With r2SCAN+rVV10 with HSE06 band edges, we obtain for Ag on Ba's site in BaAgSb (P63/mmc) (in the growth that favours it most) a formation energy with Fermi level at valence band top (charge 0) of 1.08 eV, a formation energy with Fermi level at valence band top (charge -1) of 1.09 eV, a formation energy with Fermi level at valence band top (charge -2) of 1.98 eV and a formation energy with Fermi level at valence band top (charge -3) of 2.89 eV.
With r2SCAN with HSE06 band edges, we obtain for interstitial S in MgZnS2 (Pmc21) (in the growth that favours it most) a formation energy with Fermi level at valence band top (charge +2) of 0.53 eV, a formation energy with Fermi level at valence band top (charge +1) of 0.67 eV, a formation energy with Fermi level at valence band top (charge 0) of 1.24 eV, a formation energy with Fermi level at valence band top (charge -1) of 4.46 eV and a formation energy with Fermi level at valence band top (charge -2) of 7.30 eV.
With HSE, we obtain for Ag on Zn's site next to Mg on Zn's site in wurtzite ZnO (P63mc) a binding energy (positive if they attract) (Ag_Zn(+1) + Mg_Zn(0) → Ag_Zn–Mg_Zn(+1)) of 0.01 eV, a binding energy (positive if they attract) (Ag_Zn(0) + Mg_Zn(0) → Ag_Zn–Mg_Zn(0)) of 0.01 eV and a binding energy (positive if they attract) (Ag_Zn(-1) + Mg_Zn(0) → Ag_Zn–Mg_Zn(-1)) of 0.03 eV.
Calculations on the (112) surface of Cs4TlSbCl12 (I41/amd) (ending in Cs2Cl6 over TlSb) with r2SCAN+rVV10 yield a surface energy of 0.17 J/m2.
With HSE, we obtain for the (Ga$_{Hf}$–Ti$_{Hf}$) defect complex in ordered Hf$_{0.5}$Zr$_{0.5}$O$_2$ (Pc, monoclinic) (an ordered alloy) (remark: some electrons of Ga_Hf–Ti_Hf(-4) may be the host's own; the host may rearrange around Ga_Hf–Ti_Hf(-4); shallow levels aren't counted) a lowest stable charge of -4 e.
With HSE, we obtain for Al$_{i}$ in CaAl$_2$O$_4$ (P2$_1$/m, monoclinic) a transition level above valence band (+3/+2) of 3.19 eV, a transition level below conduction band (+3/+2) of 3.69 eV, a transition level above valence band (+2/+1) of 3.91 eV, a transition level below conduction band (+2/+1) of 2.97 eV, a transition level above valence band (+1/0) of 6.11 eV and a transition level below conduction band (+1/0) of 0.77 eV.
Calculations on H$_{i}$ in Al$_2$Se$_3$ (Cc, monoclinic) (in the growth that favours it most) with r2SCAN with HSE06 band edges yield a formation energy with Fermi level at valence band top (charge +1) of 0.26 eV and a formation energy with Fermi level at valence band top (charge -1) of 3.00 eV.
Calculations on the (100) surface of SrCa(O2)2 (C2) (ending in O over half a plane of O and SrCa, from the bulk band edges) with HSE yield an electron affinity of 2.56 eV.
Calculations on Al$_{Zr}$ in ordered Hf$_{0.875}$Zr$_{0.125}$O$_2$ (P$\bar{1}$, triclinic) with HSE yield a transition level above valence band (+1/-1) of 0.95 eV and a transition level below conduction band (+1/-1) of 4.63 eV.
With r2SCAN on a learned potential's paths, we obtain for Ga vacancy migration in CuAu-ordered GaAs$_{0.5}$P$_{0.5}$ (ion charge: 3, path: the easiest) a migration barrier of 1.94 eV.
Calculations on Hf$_{i}$ in Tl$_2$HfSe$_3$ (P2$_1$/m, monoclinic) (in the growth that favours it most) with r2SCAN+rVV10 with HSE06 band edges (remark: further charges may be stable) yield a formation energy with Fermi level in mid gap of 3.06 eV.
Calculations on S vacancy in Dy2ZnS4 (Pnma) (site 8d at 0.17 0.52 0.25) with DD-RSH-CAM (remark: further charges may be stable; 4f levels left out) yield a transition level above valence band (+2/0) of 2.52 eV and a transition level below conduction band (+2/0) of 1.33 eV.
With r2SCAN+U, we obtain for a random solid solution of LaSc$_{0.75}$V$_{0.25}$O$_3$ (Pnma, orthorhombic) a mixing energy of 5.2 meV/atom, an interaction parameter of 0.138 eV per shared site, a density of 5.94 g/cm³ and a volume above Vegard's law of 0.1 %.
Calculations on V$_{Si}$-mediated Bi$_{Si}$ diffusion in diamond-cubic Si (q=-1, unpaired electrons: 2) with HSE (remark: If the spin changes on the way, to 0 unpaired electrons, the barrier in r2SCAN could be as low as 1.65 eV; If the spin changes on the way, to 0 unpaired electrons, the barrier in HSE06 could be as low as 1.52 eV; this method missed its lab check) yield a migration barrier (in all three dimensions) of 1.90 eV.
Calculations on V$_{Ca}$ in CaSc$_2$O$_4$ (Fd$\bar{3}$m, cubic) with r2SCAN with HSE06 band edges yield a transition level above valence band (+4/+3) of 0.86 eV, a transition level below conduction band (+4/+3) of 4.71 eV, a transition level above valence band (-1/-2) of 1.64 eV and a transition level below conduction band (-1/-2) of 3.93 eV.
Calculations on La$_3$BiSe$_6$(010) (Cmc2$_1$, orthorhombic) (terminated by Bi over 3 Se and 3 La) with r2SCAN+rVV10 yield a filled surface states above valence top of 0.30 eV, an empty surface states below conduction bottom of 0.72 eV and a tensile surface stress averaged over directions of -0.1 N/m.
Calculations on Mg$_{Na}$ in NaPr(SeO$_4$)$_2$ (P$\bar{1}$, triclinic) (in equilibrium with the phases into which the crystal would decompose) with r2SCAN with HSE06 band edges yield a formation energy with Fermi level in mid gap of 1.19 eV.
Calculations on interstitial Sc in Sc6WO12 (R-3) with r2SCAN with HSE06 band edges (remark: further charges may be stable) yield a unpaired electrons (charge +3) of 0.00, a unpaired electrons (charge +2) of 1 and a unpaired electrons (charge +1) of 0.00.
Calculations on Tm(NO$_3$)$_3$(201) (P2$_1$/c, monoclinic) (terminated by 2 O (out of 5 O) over O (out of TmNO$_2$), NO (out of N$_2$O), N (out of N$_2$O), Tm (out of TmNO$_2$), 2 O (out of 5 O), O, 3 O (out of 5 O), NO$_2$ (out of TmNO$_2$), NO (out of N$_2$O), N (out of N$_2$O), TmNO (out of TmNO$_2$), 3 O (out of 5 O) and O, from the bulk band edges) with HSE (remark: 4f levels left out) yield an ionization energy of 9.01 eV.
Calculations on Li on Mg's site in Ca2Mg2GeSi (P4mm) with DD-RSH-CAM yield a transition level above valence band (0/-1) of 0.01 eV and a transition level below conduction band (0/-1) of 0.38 eV.
Calculations on C$_6$H$_{15}$NO$_8$(101) (P2$_1$, monoclinic) (terminated by H over 2 H (out of C$_2$H$_3$O$_5$), CH, CH (out of CH$_2$), N, H (out of 3 H), HO, H, O, 2 H (out of 3 H), 2 H, H (out of CH$_2$), O, C$_2$HO$_5$ (out of C$_2$H$_3$O$_5$) and C$_4$H$_2$, from the bulk band edges) with HSE yield an electron affinity of -0.38 eV.
Calculations on the (1 0 0) face of CH₃CoNa₃O₇P₂ (P2₁/m) (top layer O (out of PO), then 2 H, C, P (out of PO) and Na, from the bulk band edges) with HSE yield an electron affinity of 1.58 eV.
With r2SCAN with HSE06 band edges, we obtain for Se on Br's site in K3B6O10Br (R3m) (in the growth that favours it most) a formation energy with Fermi level at valence band top (charge +1) of 0.04 eV, a formation energy with Fermi level at valence band top (charge 0) of 0.79 eV and a formation energy with Fermi level at valence band top (charge -1) of 4.14 eV.
Calculations on the (001) surface of LaY3O6 (C2) (ending in YO2 over YO, from the bulk band edges) with HSE yield an ionization energy of 5.62 eV.
Calculations on Ni on Sc's site in Sc3GaO6 (R-3) with r2SCAN with HSE06 band edges yield a transition level above valence band (0/-1) of 1.95 eV, a transition level below conduction band (0/-1) of 4.31 eV, a transition level above valence band (-1/-2) of 5.15 eV, a transition level below conduction band (-1/-2) of 1.11 eV, a transition level above valence band (-2/-3) of 5.78 eV and a transition level below conduction band (-2/-3) of 0.48 eV.
With r²SCAN, we obtain for La$_3$Ni$_4$Si$_4$(010) (Immm, orthorhombic) (terminated by La$_3$Ni$_4$Si$_4$ over La$_3$Ni$_4$Si$_4$) a work function of 3.67 eV.
Calculations on GeS (Cmcm, orthorhombic) with r2SCAN+rVV10 yield an energy above hull of 88 meV/atom, a cohesive energy of 3.78 eV/atom and a density of 4.33 g/cm³. When GeS (Pnma) is measured, the cohesive energy is 715 kJ/mol (heats of formation). When GeS (amorphous) is measured, the density is 3.31 g/cm³ (red-brown form, specific gravity).
With DD-RSH-CAM, we obtain for O vacancy in ScVO2(SeO3)2 (P21/c) (site 4e at 0.5 0.57 0.97) a transition level above valence band (+2/+1) of 2.31 eV, a transition level below conduction band (+2/+1) of 3.44 eV, a transition level above valence band (+1/0) of 3.50 eV, a transition level below conduction band (+1/0) of 2.25 eV, a transition level above valence band (0/-1) of 3.75 eV and a transition level below conduction band (0/-1) of 2.00 eV.
With HSE, we obtain for P on Si's site next to a vacancy of O in α-quartz SiO2 (P3221) (remark: P_Si–v_O(+3) may not be converged) a binding energy (positive if they attract) (Fermi level at the valence band's top) of -2.20 eV.
With r2SCAN+rVV10 with HSE06 band edges, we obtain for Mg$_{Sc}$ in Sc$_2$TeS$_2$ (Immm, orthorhombic) (remark: further charges may be stable) a transition level above valence band (0/-1) of 0.05 eV and a transition level below conduction band (0/-1) of 1.47 eV.
Calculations on Sr$_3$Ga$_2$P$_4$ (C2/c, monoclinic) with r²SCAN yield an energy above hull of 0.0 meV/atom, a cohesive energy of 3.79 eV/atom and a density of 3.89 g/cm³. In the lab, it shows a density of 3.931 g/cm³ (monoclinic, single crystal, 200 K, X-ray density).
With r2SCAN+rVV10 with HSE06 band edges, we obtain for V$_{Pd}$ in PdGeS$_3$ (C2/m, monoclinic) (in the growth that favours it most) a formation energy with Fermi level in mid gap of 1.91 eV.